Computed values

- Mn₂Fe₂PdNi₃ (Pmmm, No. 47), [010] axis strained uniaxially by -1.5%: GGA-PBE lattice constant a 3.565 Å, lattice constant b 3.719 Å, lattice constant c 7.501 Å, density 8.417 g/cm³, mean distance to the nearest neighbour 2.546 Å, shortest distance from Ni to its first shell of neighbours 2.526 Å
- Si5C4Ge (I-4), +1% biaxial strain in the (001) plane: GGA-PBE (remark: without LO-TO splitting) top optical phonon 733 cm-1
- YB₆ (yttrium hexaboride) (Pm3̄m, No. 221): PET-OMAD-S (machine-learned potential) volume 9.7 Å³/atom
- LiPdFeF6 (P-31c): PBE+U largest spin moment on one atom 4.370 μB
- half-Heusler LuPtBi: r²SCAN density of states within about 0.4 eV of the Fermi level 0.060 states/eV per atom
- Zr₄O₇Te (Pmm2, No. 25): r²SCAN calculated band gap 0.28 eV
- NbW3Se8 (P-6m2), +3% biaxial strain in the (0001) plane, other dimensions held: GFN1-xTB (tight binding) (remark: without LO-TO splitting) top optical phonon 295 cm-1
- antiperovskite Ni₃ZnN: SCAN volume 10.2 Å³/atom
- GaP (R-3m), -2.4% biaxial strain in the (10-10) plane: GGA-PBE lattice constant a 3.896 Å, lattice constant c 18.84 Å, density 4.129 g/cm³, mean distance to the nearest neighbour 2.281 Å, shortest distance from Ga to its first shell of neighbours 2.371 Å, longest distance from Ga to its first shell of neighbours 2.433 Å; vs measured: unstrained GaP (F-43m): density = 4.13 g/cm³ (theoretical density)
- fcc copper: PBE+D3(BJ) bulk modulus 168 GPa; vs measured: bulk modulus = 131 GPa (approximate)
- AgCuIn₄ (I422, No. 97), (110) biaxial strain, ε∥ = -3%, ε⊥ = 0: GGA-PBEsol (remark: doubtful) energy relative to the unstrained cell 20.19 meV/atom
- ordered Ba₀.₅Sr₀.₅TiO₃ (I4mm, No. 107), +1% equibiaxial strain in (100): GGA-PBEsol energy relative to the unstrained cell 2.030 meV/atom, mean in-plane stress, positive in tension 2.853 GPa
- CoV₂ (Fm3̄m, No. 225): r²SCAN energy of formation 0.41 eV/atom
- In4PAs2Sb (Amm2): WC calculated band gap 0.00 eV
- TiZrSi2O8 (I-4m2): WC (remark: doubtful: it includes the strain energy of another functional's geometry) energy of formation -3.12 eV/atom
- NbWMo2S8 (P-6m2): optB88-vdW (remark: doubtful: it includes the strain energy of another functional's geometry) energy of formation -1.14 eV/atom